Simulation summary

The etch step (*O)2Si(OH)2 + HCl(g) → (*O)SiCl(OH)2 + *OH (HCl breaking the Si-O back bond) on α-quartz SiO2(0001) with 9.7 geminal OH groups per nm² (1.44 nm² cell) was studied in ωB97M-V//r2SCAN+rVV10 (remark: r2SCAN+rVV10 missed its lab check on barriers), where its energy barrier from the adsorbed state equals 1.72 eV, its transition state energy with respect to the separated reactants equals 1.46 eV, its E_b,rev equals 0.47 eV and its maximum energy climb along the reaction path, from any state to a later one equals 1.72 eV.
Within HSE06 on r2SCAN geometries, an In atom (bonded to 6 O; 3.88 Å from the defect) at interstitial H (charge +1; as a hydroxyl; nearest metals Ga at 2.5 Å, In at 2.7 Å, In at 2.8 Å, Ga at 3.1 Å and In at 3.1 Å) in amorphous InGaZnO4 (remark: such values missed their lab check, which had only other elements; a learned potential made the glass; the sign means little, as η is near 1) is found to have a ¹¹⁵In quadrupolar coupling constant C_Q of 124 MHz.